DFT results

RPBE predicts that CuAu-ordered Ga0.5Al0.5As in P-4m2 has a theoretical band gap of 1.24 eV.